DFT results

Gd-substituted polar orthorhombic ZrO2 with Gd on 6.25% of cation sites and 1.56% of the O sites vacant to compensate it, (001) film at -3% biaxial strain, one quasi-random Zr30Gd2O63 cell, single domain, axis 1 the long one and 3 along the polarization as counted from fluorite by PBEsol (remark: not checked against measurements) → piezoelectric modulus e31 1.20 C/m², piezoelectric modulus e32 -2.03 C/m², piezoelectric modulus e15 0.29 C/m², piezoelectric modulus e24 1.24 C/m²
BuOH adsorbed on bare TiN(100), coverage 0.86 per nm², intact by vdW-DF2 (remark: the same calculation in r2SCAN+rVV10 missed its lab check) → E_slab+ads − E_slab − E_ads,free -0.87 eV
an isolated pair of neutral H and Lu atoms, lowest electronic state found, head-on collision, by centre-of-mass energy by scalar-relativistic CCSD(T) (remark: not checked against measurements) → internuclear separation at closest approach for E = 1 eV 1.247 Å, internuclear separation at closest approach for E = 3 eV 1.160 Å, internuclear separation at closest approach for E = 10 eV 0.976 Å, internuclear separation at closest approach for E = 30 eV 0.758 Å, internuclear separation at closest approach for E = 100 eV 0.536 Å, internuclear separation at closest approach for E = 300 eV 0.363 Å
densified amorphous SiO2, one CO2 molecule, at one cell's lowest site, centred 2.53 Å from the nearest atom of the undisturbed glass, closest contact C to O 2.66 Å by rev-vdW-DF2 on r2SCAN+rVV10 geometries (remark: not checked against measurements; the glass is a bond-switching model) → ΔE_sol (free gas → dissolved state, negative if exothermic) -0.04 eV